First-principles data

Sr₂SnZrO₆ [Fm3̄m]; PBE; enthalpy of formation -2.7 eV/atom
HgZnSe₂ [P3̄m1]; LDA (remark: doubtful: it includes the strain energy of another functional's geometry); enthalpy of formation -0.3 eV/atom
V₃WO₈ [P1]; PBE; enthalpy of formation -2.2 eV/atom
Mo₄STe₇ [Pm]; rev-vdW-DF2; enthalpy of formation -0.3 eV/atom
In₆PAs₂Sb₃ [P3m1]; PET-OMat-S (machine-learned potential); enthalpy of formation -0.1 eV/atom
MgCdInGa₃O₈ [R3m]; MACE-MPA-0 (machine-learned potential); enthalpy of formation -2.0 eV/atom
Tl2InGaF6 [Fm-3m]; PBEsol; enthalpy of formation -2.0 eV/atom
AuInSSe [R3m]; PBE+D3 (remark: doubtful: it includes the strain energy of another functional's geometry); enthalpy of formation -0.3 eV/atom
PbSn₄S₅ [I4/mmm]; r2SCAN; enthalpy of formation -0.4 eV/atom
CdPbSSe [Cm]; LDA (remark: doubtful: it includes the strain energy of another functional's geometry); enthalpy of formation -0.4 eV/atom
MgZnGe2O6 [R3]; PBE+D3(BJ); enthalpy of formation -1.9 eV/atom
HfTiTe₄ [Pc]; PBE; enthalpy of formation -0.6 eV/atom
LaMnGe₃ [P6₃/mmc]; PBE; enthalpy of formation -0.5 eV/atom
TaNbAl6 [C2/m]; PBEsol; enthalpy of formation -0.4 eV/atom
CrPtSi [Pnma]; PBE; enthalpy of formation -0.5 eV/atom
Ta₃Nb₃Ge₂ [R32]; LAK (remark: doubtful: it includes the strain energy of another functional's geometry); enthalpy of formation -0.2 eV/atom
BaNb₂V₂O₁₁ [R3̄m]; PBE; enthalpy of formation -2.7 eV/atom
La₃Si₂N₃O₄ [Immm]; MACE-MPA-0 (machine-learned potential); enthalpy of formation -2.3 eV/atom
Zn2ZrSiO6 [R3]; PBE (remark: doubtful: it includes the strain energy of another functional's geometry); enthalpy of formation -2.3 eV/atom
MgZn₂O₃ [Cc]; PBEsol; enthalpy of formation -1.9 eV/atom
LiCuS [F4̄3m]; r2SCAN+D3(BJ); enthalpy of formation -0.9 eV/atom
HfSn₃O₈ [I4̄2m]; r2SCAN; enthalpy of formation -2.3 eV/atom
Co2Ni2SiGe [P-6m2]; r2SCAN (remark: doubtful: it includes the strain energy of another functional's geometry); enthalpy of formation -0.2 eV/atom
Sr₂ZrHfO₆ [Pmm2]; vdW-DF-cx (remark: doubtful: it includes the strain energy of another functional's geometry); enthalpy of formation -3.6 eV/atom
NaCl-type InP; LDA; enthalpy of formation 0.0 eV/atom; vs lab value: InP (F-43m): formation enthalpy = -88.7 kJ/mol (298 K)
Fe₅CoPtNi [P4/mmm]; r2SCAN (remark: doubtful: it includes the strain energy of another functional's geometry); enthalpy of formation -0.1 eV/atom
WMo₂TaTe₈ [Pm]; PBE+D3(BJ); enthalpy of formation -0.2 eV/atom
Ca₃CoVO₆ [C2/c]; PBE+U; enthalpy of formation -2.8 eV/atom
HfZrSi₂O₈ [I4̄]; PBE; enthalpy of formation -3.1 eV/atom
In₂Ga₃N₅ [C2]; PBE; enthalpy of formation -0.2 eV/atom
TiMoN₂F₄ [Amm2]; PET-MAD-S 1.6+D3(BJ) (machine-learned potential); enthalpy of formation -2.1 eV/atom
HgSbSe₂ [P3m1]; PBE; enthalpy of formation 0.0 eV/atom